Simulation summary

anisotropic Eliashberg theory in r2SCAN predicts that orthorhombic Ac3 Bi4 Th1 (#65) has a r2SCAN superconducting critical temperature from the anisotropic Eliashberg equations of 0.0 K.

anisotropic Eliashberg theory in r2SCAN gives orthorhombic Ge3 Zr1 (#63) a r2SCAN superconducting critical temperature from the anisotropic Eliashberg equations of 0.6 K.